Simulation summary

According to r2SCAN+rVV10, HgCd2TeSe2 [Cmc21] has a ρ of 6.46 g/cm3, an energy above the convex hull of competing phases of 35 meV per atom and a cohesive energy per atom of 2.39 eV per atom. At the r2SCAN meta-GGA level, 1T-PdS2 shows a calculated Eg^dir of 0.73 eV.